DFT results

| Compound | Space group | Functional | Result |
|---|---|---|---|
| Bi3ClS4 | C2/m | r2SCAN + spin-orbit coupling | valence spin splitting 0.00 meV; valence spin splitting coefficient α 0.00 eV Å; conduction spin splitting 0.00 meV; conduction spin splitting coefficient α 0.00 eV Å |
| KNaPo | Pnma | r2SCAN + spin-orbit coupling | valence spin splitting 0.00 meV; valence spin splitting coefficient α 0.00 eV Å; conduction spin splitting 0.00 meV; conduction spin splitting coefficient α 0.00 eV Å |
| C2H9N2O5PTi | P21/c | r2SCAN + spin-orbit coupling | valence spin splitting 0.00 meV; valence spin splitting coefficient α 0.00 eV Å; conduction spin splitting 0.00 meV; conduction spin splitting coefficient α 0.00 eV Å |
| calcium indium sulfide | Cccm | r2SCAN + spin-orbit coupling | valence spin splitting 0.00 meV; valence spin splitting coefficient α 0.00 eV Å; conduction spin splitting 0.00 meV; conduction spin splitting coefficient α 0.00 eV Å |
| Br6CaRbTl | P-31c | r2SCAN + spin-orbit coupling | valence spin splitting 0.00 meV; valence spin splitting coefficient α 0.00 eV Å; conduction spin splitting 0.00 meV; conduction spin splitting coefficient α 0.00 eV Å |
| Cl3H2Tl | C2/c | r2SCAN + spin-orbit coupling | valence spin splitting 0.00 meV; valence spin splitting coefficient α 0.00 eV Å; conduction spin splitting 0.00 meV; conduction spin splitting coefficient α 0.00 eV Å |
| Ca3PbSe4 | Cmmm | r2SCAN + spin-orbit coupling | valence spin splitting 0.00 meV; valence spin splitting coefficient α 0.00 eV Å; conduction spin splitting 0.00 meV; conduction spin splitting coefficient α 0.00 eV Å |
| BrLa3Te4 | Pnma | r2SCAN + spin-orbit coupling | valence spin splitting 0.00 meV; valence spin splitting coefficient α 0.00 eV Å; conduction spin splitting 0.00 meV; conduction spin splitting coefficient α 0.00 eV Å |
| Br6CdCs2Sn | Fm-3m | r2SCAN + spin-orbit coupling | valence spin splitting 0.00 meV; valence spin splitting coefficient α 0.00 eV Å; conduction spin splitting 0.00 meV; conduction spin splitting coefficient α 0.00 eV Å |
| Br8Ga2InTl | I-4m2 | r2SCAN + spin-orbit coupling | valence spin splitting 0.00 meV; valence spin splitting coefficient α 0.08 eV Å; conduction spin splitting 100 meV |
| mercury(II) orthoborate | R-3c | r2SCAN + spin-orbit coupling | valence spin splitting 0.00 meV; valence spin splitting coefficient α 0.00 eV Å; conduction spin splitting 0.00 meV; conduction spin splitting coefficient α 0.00 eV Å |
| BrCl2Cu2Rb | P21/m | r2SCAN + spin-orbit coupling | valence spin splitting 0.00 meV; valence spin splitting coefficient α 0.00 eV Å; conduction spin splitting 0.00 meV; conduction spin splitting coefficient α 0.00 eV Å |
| cristobalite-type BAsO4 | I-4 | r2SCAN + spin-orbit coupling | valence spin splitting 0.00 meV; conduction spin splitting 0.00 meV |
| lithium titanyl phosphate | Pnma | r2SCAN + spin-orbit coupling | valence spin splitting 0.00 meV; valence spin splitting coefficient α 0.00 eV Å; conduction spin splitting 0.00 meV; conduction spin splitting coefficient α 0.00 eV Å |
| Ba3NaS6Ta | R-3c | r2SCAN + spin-orbit coupling | valence spin splitting 0.00 meV; valence spin splitting coefficient α 0.00 eV Å; conduction spin splitting 0.00 meV; conduction spin splitting coefficient α 0.00 eV Å |
| AtSbTe | P3m1 | r2SCAN + spin-orbit coupling | valence spin splitting 200 meV; conduction spin splitting 400 meV; conduction spin splitting coefficient α 4.1 eV Å |
| Ra2PoO4 | I4/mmm | r2SCAN + spin-orbit coupling | valence spin splitting 0.00 meV; valence spin splitting coefficient α 0.00 eV Å; conduction spin splitting 0.00 meV; conduction spin splitting coefficient α 0.00 eV Å |
| La2YAgS5 | Cmc21 | r2SCAN + spin-orbit coupling | valence spin splitting 0.00 meV; valence spin splitting coefficient α 0.14 eV Å; conduction spin splitting 0.00 meV |
| C16H14ClNO3S | P1 | r2SCAN + spin-orbit coupling | valence spin splitting 0.00 meV; conduction spin splitting 0.00 meV |
| Rb3NaPb4 | Cmcm | r2SCAN + spin-orbit coupling | valence spin splitting 0.00 meV; valence spin splitting coefficient α 0.00 eV Å; conduction spin splitting 0.00 meV; conduction spin splitting coefficient α 0.00 eV Å |
| AgBS2 | I-42d | r2SCAN + spin-orbit coupling | valence spin splitting 13 meV; conduction spin splitting 0.00 meV; conduction spin splitting coefficient α 0.09 eV Å |
| ordered AgTe0.5S0.5 | P21 | r2SCAN + spin-orbit coupling | valence spin splitting 120 meV; conduction spin splitting 25 meV; conduction spin splitting coefficient α 0.59 eV Å |
| Fr2YAgI6 | Fm-3m | r2SCAN + spin-orbit coupling | valence spin splitting 0.00 meV; valence spin splitting coefficient α 0.00 eV Å; conduction spin splitting 0.00 meV; conduction spin splitting coefficient α 0.00 eV Å |
| C2H10Cl2N2 | P21/c | r2SCAN + spin-orbit coupling | valence spin splitting 0.00 meV; valence spin splitting coefficient α 0.00 eV Å; conduction spin splitting 0.00 meV; conduction spin splitting coefficient α 0.00 eV Å |